Calculated properties

We ran r2SCAN on c-titanium(IV) sulfide (+6.75% shear strain between [110] and [001]) and found that its energy relative to the unstrained cell is 11.89 meV/atom and its shear stress is 2.899 GPa.

When cubic Au<sub>3</sub>Cu (No. 221) (+3.6% shear strain between [110] and [001]) is calculated with PBEsol, the energy relative to the unstrained cell is 1.685 meV/atom and the shear stress is 1.506 GPa.

When monoclinic Ag<sub>2</sub>NiO<sub>4</sub>Pd (No. 10) (+1% biaxial strain in the (001) plane) is calculated with PBEsol, the energy relative to the unstrained cell is 1.342 meV/atom and the mean in-plane stress, positive in tension is 1.715 GPa.

We ran PBEsol on monoclinic H<sub>4</sub>La<sub>4</sub>S<sub>2</sub>SeTe (No. 12) (+1.5% biaxial strain in the (010) plane) and found that its energy relative to the unstrained cell is 4.055 meV/atom and its mean in-plane stress, positive in tension is 2.247 GPa.

We ran WC on Rb2KInBr4 (P2/m) (uniaxial strain ε = -1% along [001]) and found that its energy relative to the unstrained cell is 0.145 meV/atom and its uniaxial stress, positive in tension is -0.123 GPa.

We ran PBEsol on tetragonal Hf<sub>4</sub>Si<sub>4</sub>TaW<sub>3</sub> (No. 121) (-2.25% biaxial strain in the (001) plane, other dimensions held) and found that its energy relative to the unstrained cell is 26.41 meV/atom and its mean in-plane stress, positive in tension is -11.98 GPa.

We ran r²SCAN+D3(BJ) on monoclinic CaI<sub>4</sub>Sr (No. 10) (+1% biaxial strain in the (100) plane) and found that its energy relative to the unstrained cell is 0.817 meV/atom and its mean in-plane stress, positive in tension is 0.301 GPa.

We ran r2SCAN on trigonal AlGaNP (No. 156) (-1.5% uniaxial strain along [11-20]) and found that its energy relative to the unstrained cell is 1.773 meV/atom and its uniaxial stress, positive in tension is -2.662 GPa.